Simulation summary

compound & symmetry & case & theory & remark & result \\
\hline
As2Te3 & - & sheet, -0.8% biaxial strain in its plane & DFT (PBEsol) & - & average distance from each atom to its closest neighbor 2.716 angstrom; thickness between the outermost atoms 6.080 angstrom; shortest Te nearest-neighbour distance 2.641 angstrom; longest Te bond length in the first coordination shell 3.174 angstrom \\
InGaAsBi & Pmm2 & on the lattice of InGaAsSb & DFT (PBE) & - & average distance from each atom to its closest neighbor 2.613 angstrom; average of the 4 shortest interatomic distances from the Bi site 2.779 angstrom \\
Ni2SbBr & P-4m2 & on the lattice of Ni2AsBr & DFT (PBEsol) & - & average distance from each atom to its closest neighbor 2.320 angstrom; average of the 4 shortest interatomic distances from the Sb site 2.373 angstrom \\
Ga2SeS & - & sheet, +1% biaxial strain in its plane & DFT (PBEsol) & - & average distance from each atom to its closest neighbor 2.415 angstrom; thickness between the outermost atoms 4.694 angstrom; shortest Ga nearest-neighbour distance 2.380 angstrom; longest Ga bond length in the first coordination shell 2.456 angstrom \\
PdZnPb2O6 (palladium zinc lead oxide) & #146 & on the lattice of CuZnPb2O6 & DFT (PBE) & - & average distance from each atom to its closest neighbor 2.074 angstrom; average of the 6 shortest interatomic distances from the Pd site 2.030 angstrom \\
stannous selenide & #63 & -1.5% uniaxial strain along [100], other dimensions held & rVV10 & - & average distance from each atom to its closest neighbor 2.773 angstrom; shortest Se nearest-neighbour distance 2.773 angstrom; longest Se bond length in the first coordination shell 3.049 angstrom \\
Li2VTe2 (lithium vanadium telluride) & #115 & on the lattice of Li2VSe2 & DFT (PBE) & - & average distance from each atom to its closest neighbor 2.583 angstrom; average of the 6 shortest interatomic distances from the Te site 2.612 angstrom \\
Cr3GaN (chromium gallium nitride) & #221 & on the lattice of Co3GaN & DFT (PBEsol) & - & average distance from each atom to its closest neighbor 2.001 angstrom; average of the 2 shortest interatomic distances from the Cr site 1.848 angstrom \\
Sc3TiN4 & Pm-3m & on the lattice of YSc3N4 & DFT (PBE) & - & average distance from each atom to its closest neighbor 2.315 angstrom; average of the 6 shortest interatomic distances from the Ti site 2.315 angstrom \\
TiNbSiGe & #6 & on the lattice of ZrTiSiGe & DFT (LDA) & - & average distance from each atom to its closest neighbor 2.565 angstrom; average of the 7 shortest interatomic distances from the Nb site 2.706 angstrom \\
Al6P3As2Sb & C2 & +1.2% shear strain between [010] and [001] & DFT (PBEsol) & - & average distance from each atom to its closest neighbor 2.418 angstrom; shortest P nearest-neighbour distance 2.382 angstrom; longest P bond length in the first coordination shell 2.417 angstrom \\
Ca2FeI6 (calcium iron iodide) & #225 & on the lattice of Sr2FeI6 & DFT (LDA) & - & average distance from each atom to its closest neighbor 2.782 angstrom; average of the 12 shortest interatomic distances from the Ca site 3.683 angstrom \\
Fe3PtB4 (iron platinum boride) & #44 & on the lattice of Fe3NiB4 & DFT (PBEsol) & - & average distance from each atom to its closest neighbor 1.919 angstrom; average of the 7 shortest interatomic distances from the Pt site 2.204 angstrom \\
Ag2Cs2Br5I & #42 & - & DFT (PBE) & doubtful & average distance from each atom to its closest neighbor 2.878 angstrom; first-shell ⟨d⟩ at the Ag site 2.615 angstrom \\
SrPbHf2O6 (strontium lead hafnium oxide) & #38 & on the lattice of CaPbHf2O6 & DFT (PBEsol) & - & average distance from each atom to its closest neighbor 2.131 angstrom; average of the 8 shortest interatomic distances from the Sr site 2.736 angstrom \\
MoSi (molybdenum silicide) & #198 & +2.4% biaxial strain in the (110) plane, other dimensions held & DFT (PBE) & - & average distance from each atom to its closest neighbor 2.473 angstrom; shortest Si nearest-neighbour distance 2.460 angstrom; longest Si bond length in the first coordination shell 3.086 angstrom \\
intermetallic WRh & #221 & on the lattice of WMo & DFT (PBE) & - & average distance from each atom to its closest neighbor 2.745 angstrom; average of the 8 shortest interatomic distances from the Rh site 2.745 angstrom \\
SbGa2P2As & Imm2 & -3% biaxial strain in the (100) plane, other dimensions held & DFT (PBE) & - & average distance from each atom to its closest neighbor 2.413 angstrom; shortest P nearest-neighbour distance 2.317 angstrom; longest P bond length in the first coordination shell 2.360 angstrom \\
GeBiSbS4 & - & sheet & DFT (PBEsol) & - & average distance from each atom to its closest neighbor 2.656 angstrom; thickness between the outermost atoms 9.881 angstrom; cell parameter a 3.855 angstrom; first-shell ⟨d⟩ at the S site 2.780 angstrom \\
Ga3InTeSe3 & #156 & +3.6% shear strain between [1-100] and [11-20] & PBE+D3(BJ) & - & average distance from each atom to its closest neighbor 2.535 angstrom; shortest Te nearest-neighbour distance 2.628 angstrom; longest Te bond length in the first coordination shell 2.641 angstrom \\
TiVMo2N4 (titanium vanadium molybdenum nitride) & #187 & +2.25% shear strain between [11-20] and [0001] & DFT (PBEsol) & - & average distance from each atom to its closest neighbor 2.093 angstrom; shortest Ti nearest-neighbour distance 2.129 angstrom; longest Ti bond length in the first coordination shell 2.177 angstrom \\
BaFe2TiO6 & R3 & on the lattice of BaFe2HfO6 & DFT (PBEsol) & - & average distance from each atom to its closest neighbor 2.012 angstrom; average of the 6 shortest interatomic distances from the Ti site 2.005 angstrom \\
Mo3S4Se2 & - & nanosheet & DFT (PBEsol) & - & average distance from each atom to its closest neighbor 2.417 angstrom; thickness between the outermost atoms 3.285 angstrom; cell parameter a 3.182 angstrom; length of lattice vector b 16.52 angstrom; average of the 6 shortest interatomic distances from the Mo site 2.433 angstrom \\
NiClI & - & nanosheet, +1.2% biaxial strain in its plane & DFT (PBEsol) & - & average distance from each atom to its closest neighbor 2.510 angstrom; thickness between the outermost atoms 2.729 angstrom; shortest Cl nearest-neighbour distance 2.447 angstrom; longest Cl bond length in the first coordination shell 2.447 angstrom \\
intermetallic ZrAl8 & #139 & on the lattice of ZrGa8 & DFT (PBE) & - & average distance from each atom to its closest neighbor 2.901 angstrom; average of the 12 shortest interatomic distances from the Al site 2.960 angstrom \\
BiInS3 & - & sheet & DFT (PBE) & - & average distance from each atom to its closest neighbor 2.579 angstrom; thickness between the outermost atoms 6.834 angstrom; cell parameter a 3.796 angstrom; length of lattice vector b 14.70 angstrom; average of the 3 shortest interatomic distances from the In site 2.515 angstrom \\
WVS4 & P-6m2 & +3% biaxial strain in the (10-10) plane, other dimensions held & PBE+D3(BJ) & - & average distance from each atom to its closest neighbor 2.376 angstrom; shortest V nearest-neighbour distance 2.348 angstrom; longest V bond length in the first coordination shell 2.367 angstrom \\
CrMnTe2 (chromium manganese telluride) & #164 & on the lattice of CrFeTe2 & DFT (PBEsol) & - & average distance from each atom to its closest neighbor 2.664 angstrom; average of the 8 shortest interatomic distances from the Mn site 2.664 angstrom \\
MoRu & P4/mmm & - & DFT (PBEsol) & - & average distance from each atom to its closest neighbor 2.719 angstrom; cell parameter a 2.746 angstrom; length of lattice vector c 3.806 angstrom; average of the 12 shortest interatomic distances from the Mo site 2.728 angstrom \\
In5SbSe2Te7 & #156 & on the lattice of Bi5SbSe2Te7 & r2SCAN+D3(BJ) & - & average distance from each atom to its closest neighbor 2.937 angstrom; average of the 6 shortest interatomic distances from the In site 3.003 angstrom \\
GaInSeTe & #164 & +2% biaxial strain in the (0001) plane, other dimensions held & PBE+D3(BJ) & - & average distance from each atom to its closest neighbor 2.660 angstrom; shortest In nearest-neighbour distance 2.635 angstrom; longest In bond length in the first coordination shell 2.820 angstrom \\
CrOCl & - & sheet, +1.6% biaxial strain in its plane & DFT (PBEsol) & - & average distance from each atom to its closest neighbor 2.100 angstrom; thickness between the outermost atoms 4.979 angstrom; shortest O nearest-neighbour distance 1.994 angstrom; longest O bond length in the first coordination shell 2.023 angstrom \\